compound, symmetry, system, method, remark, result
magnesium cadmium mercury telluride MgCd2HgTe4, -, "slab model of the (11-20) surface, about 9 Å thick", HSEsol, -, E_vac − E_CBM 3.73 eV
Ge1 O6 Pd2, -, "neutral oxygen vacancy (next to 1 Ge and 2 Pd) in a sheet, 27-atom cell", HISS, -, computed maximum gap around the Fermi energy 1.893 eV; computed energy separation between the highest filled and lowest empty states 1.893 eV
YCo4Sn6, I-42m, "(001) surface, 4.6 Å film", r2SCAN+rVV10, -, electronic density of states near the Fermi level (within about 0.2 eV) 0.596 states/eV per atom
yttrium tantalum niobium oxide Y6TaNbO14, "C2, monoclinic", -, r2SCAN meta-GGA, -, shear sound speed (polycrystalline) 3.811 km s⁻¹; ΘD (elastic) 532.0 K
Rh5Sn intermetallic, "Cmmm, orthorhombic", -, GGA-PBEsol, -, computed VBM–CBM gap 0.00 eV
Hf3 S4 Se6 Ti2, -, two-dimensional structure, r2SCAN meta-GGA, -, valence band maximum below the vacuum level 5.97 eV
S3 Se1 Sn1 W1, "Imm2, orthorhombic", "(110) slab, 10.2 Å film", GGA-PBEsol, -, E_surf 0.28 J m-2
TaNbWMo3 intermetallic, "P2_1/m, monoclinic", -, GGA-PBEsol, -, formation energy -0.10 eV/atom
hafnium telluride HfTe5, -, two-dimensional structure, HSE06 hybrid DFT, doubtful, valence band maximum below the vacuum level 5.12 eV
NbWSe2Te2, Cm, -, HSE06 hybrid DFT, doubtful: it includes the strain energy of another functional's geometry, formation energy -0.53 eV/atom
mercury zinc sulfide HgZn2S3, "P2_1, monoclinic", -, r2SCAN meta-GGA, -, unit-cell parameter a 3.898 Å; unit-cell edge length b 6.399 Å; cell length c 10.53 Å
Mo1 Se2 Te2 V1, "P3m1, trigonal", "tungsten substituting for molybdenum, 1 in 4", WC, -, electronic density of states near the Fermi level (within about 0.4 eV) 0.311 states/eV per atom; spin polarisation near the Fermi level -23.64 %; net magnetic moment of the simulation cell (spin only) 3.381 μ_B; maximum spin magnetic moment on a single atom 0.806 μ_B